Simulation summary

| Crystal | Symmetry | Case | Functional | Energy relative to the unstrained cell [meV/atom] | Mean in-plane stress, positive in tension [GPa] |
|---|---|---|---|---|---|
| cubic AlAgTa6 | Pm-3, No. 200 | +1.5% biaxial strain in (001), no Poisson relaxation | EAM (force field) | 9.995 | 5.611 |